First-principles data

Q: What does r2SCAN+rVV10 give for BaGe<sub>2</sub>P<sub>2</sub> (space group P4<sub>2</sub>mc)?
A: The density is 4.63 g/cm³, the energy above competing phases is -21 meV/atom and the cohesive energy is 4.13 eV/atom.
In experiments on it, the density is 4.6 g/cm³ (single crystal, measured density).

Task: estimate the hybrid DFT (HSE06) result for Cd<sub>8</sub>Se<sub>7</sub>S (space group F-43m).
Answer: density 5.41 g/cm³ and energy above competing phases 4 meV/atom

Task: estimate the DFT (r2SCAN) result for Ti5Te4 (space group I4/m).
Answer: density 5.97 g/cm³, energy above competing phases -83 meV/atom, cohesive energy 4.40 eV/atom and states at Fermi level 0.52 per eV per atom

Task: estimate the hybrid DFT (HSE06) result for BaErAgS<sub>3</sub> (space group C2/m).
Answer: density 5.76 g/cm³ and energy above competing phases 11 meV/atom

Task: estimate the rev-vdW-DF2 result for CdI2-type zirconium(IV) telluride.
Answer: density 6.43 g/cm³, energy above competing phases -52 meV/atom and states at Fermi level 0.33 per eV per atom
Experiment gives it a density of 6.38 g/cm³.

Task: estimate the DFT (r2SCAN) result for K<sub>2</sub>Zn<sub>5</sub>As<sub>4</sub> (space group Cmcm).
Answer: density 4.96 g/cm³, energy above competing phases -3 meV/atom and cohesive energy 2.32 eV/atom

Task: estimate the r2SCAN+rVV10 result for Sc5SbTe4 (space group R-3m).
Answer: density 5.60 g/cm³, energy above competing phases -1 meV/atom, cohesive energy 4.70 eV/atom and states at Fermi level 0.60 per eV per atom

Task: estimate the DFT (r2SCAN) result for Bi16O25 (space group I-42m).
Answer: density 9.10 g/cm³, energy above competing phases 45 meV/atom and cohesive energy 3.84 eV/atom

Q: What does DFT (r2SCAN) give for PrAsTe (space group Pnma)?
A: The density is 6.79 g/cm³ and the energy above competing phases is -57 meV/atom.

Task: estimate the r2SCAN+rVV10 result for NaLiMgGe (space group F-43m).
Answer: density 2.88 g/cm³, energy above competing phases 44 meV/atom and cohesive energy 2.42 eV/atom

Task: estimate the DFT (r2SCAN) result for Rb2AlH2F3 (space group Cmmm).
Answer: density 2.96 g/cm³, energy above competing phases 27 meV/atom and cohesive energy 3.77 eV/atom

Task: estimate the r2SCAN+rVV10 result for Dy<sub>2</sub>TeSe<sub>2</sub> (space group Pnma).
Answer: density 7.73 g/cm³ and energy above competing phases 39 meV/atom

Task: estimate the DFT (r2SCAN) result for SrAuP (space group P6<sub>3</sub>/mmc).
Answer: density 7.54 g/cm³, energy above competing phases -105 meV/atom, cohesive energy 3.91 eV/atom and states at Fermi level 0.04 per eV per atom

Q: What does vdW-DF-cx give for Ba2Zn (space group I4/mmm)?
A: The density is 4.68 g/cm³, the energy above competing phases is -12 meV/atom and the states at Fermi level is 1.14 per eV per atom.

Task: estimate the DFT (r2SCAN) result for MgHgS<sub>2</sub> (space group P-4m2).
Answer: density 4.95 g/cm³, energy above competing phases 37 meV/atom and cohesive energy 2.94 eV/atom

Task: estimate the DFT (r2SCAN) result for Ca<sub>2</sub>Ni<sub>3</sub>O<sub>8</sub> (space group C2/m).
Answer: density 4.44 g/cm³, energy above competing phases -2 meV/atom and cohesive energy 4.84 eV/atom

Task: estimate the r2SCAN+rVV10 result for MgHfN<sub>2</sub> (space group I4<sub>1</sub>/amd).
Answer: density 8.66 g/cm³, energy above competing phases -157 meV/atom and cohesive energy 6.30 eV/atom

Q: What does DFT (r2SCAN) give for half-Heusler ThNiSn?
A: The density is 9.63 g/cm³, the energy above competing phases is -107 meV/atom and the cohesive energy is 5.35 eV/atom.

Task: estimate the DFT (r2SCAN) result for CaGa5O8 (space group F-43m).
Answer: density 5.40 g/cm³, energy above competing phases 155 meV/atom, cohesive energy 4.86 eV/atom and states at Fermi level 0.10 per eV per atom

Task: estimate the DFT (r2SCAN) result for kravtsovite (PdAg<sub>2</sub>S).
Answer: density 8.44 g/cm³, energy above competing phases 40 meV/atom, cohesive energy 3.38 eV/atom and states at Fermi level 0.10 per eV per atom

Q: What does DFT (r2SCAN) give for Al<sub>2</sub>GeO<sub>5</sub> (space group Cmcm)?
A: The density is 4.35 g/cm³, the energy above competing phases is 58 meV/atom and the cohesive energy is 5.86 eV/atom.

Task: estimate the DFT (r2SCAN) result for Sc<sub>5</sub>MoN<sub>6</sub> (space group P-1).
Answer: density 5.07 g/cm³, energy above competing phases 2 meV/atom, cohesive energy 6.45 eV/atom and states at Fermi level 0.08 per eV per atom

Task: estimate the DFT (r2SCAN) result for SrRhF<sub>6</sub> (space group P-1).
Answer: density 4.97 g/cm³, energy above competing phases -56 meV/atom and cohesive energy 4.28 eV/atom

Task: estimate the DFT (r2SCAN) result for Tm<sub>3</sub>Ni<sub>2</sub>Ga<sub>9</sub> (space group Immm).
Answer: density 8.80 g/cm³, energy above competing phases 5 meV/atom and states at Fermi level 0.30 per eV per atom

Task: estimate the r2SCAN+rVV10 result for PS<sub>2</sub> (space group P2<sub>1</sub>).
Answer: density 2.37 g/cm³, energy above competing phases 98 meV/atom and cohesive energy 3.35 eV/atom

Task: estimate the DFT (r2SCAN) result for Y<sub>4</sub>SbTe<sub>3</sub> (space group Pm-3m).
Answer: density 6.08 g/cm³, energy above competing phases 15 meV/atom and states at Fermi level 0.50 per eV per atom

Task: estimate the DFT (r2SCAN) result for MnNi<sub>4</sub>Zn<sub>3</sub> (space group R-3m).
Answer: density 8.58 g/cm³, energy above competing phases 16 meV/atom, cohesive energy 3.53 eV/atom and states at Fermi level 0.29 per eV per atom

Task: estimate the r2SCAN+rVV10 result for Y<sub>3</sub>Au<sub>3</sub>Sb<sub>4</sub> (space group I-43d).
Answer: density 9.31 g/cm³, energy above competing phases -52 meV/atom and cohesive energy 4.50 eV/atom
Measurements on Y3Au3Sb4 (I-43d) find a density of 9.35 g/cm³ (directly measured density).

Q: What does DFT (r2SCAN) give for La<sub>3</sub>Au<sub>8</sub>Al<sub>3</sub> (space group C2/m)?
A: The density is 11.61 g/cm³, the energy above competing phases is 21 meV/atom, the cohesive energy is 4.34 eV/atom and the states at Fermi level is 0.48 per eV per atom.

Task: estimate the DFT (r2SCAN) result for BeB<sub>2</sub>C<sub>2</sub> (space group Pmmn).
Answer: density 2.33 g/cm³, energy above competing phases 12 meV/atom and cohesive energy 6.43 eV/atom

Q: What does DFT (r2SCAN) give for MnRhGe4 (space group I4/mcm)?
A: The density is 7.62 g/cm³, the energy above competing phases is 148 meV/atom, the cohesive energy is 4.15 eV/atom and the states at Fermi level is 0.46 per eV per atom.

Q: What does DFT (r2SCAN) give for Mn<sub>5</sub>Fe<sub>5</sub>Si<sub>6</sub> (space group Amm2)?
A: The density is 6.24 g/cm³, the energy above competing phases is 10 meV/atom, the cohesive energy is 4.56 eV/atom and the states at Fermi level is 0.55 per eV per atom.